Calculated properties

DFT (PBE) gives Al₂NiTa (I4̄m2, #119) ([001] axis strained uniaxially by -4.5%) a DOS within ~0.2 eV of E_F of 0.761 states/eV per atom, a Fermi velocity averaged over the Fermi surface of 3.100 10⁵ m/s, an elastic strain energy of 12.30 meV atom⁻¹ and a uniaxial stress (tension positive) of -5.463 GPa.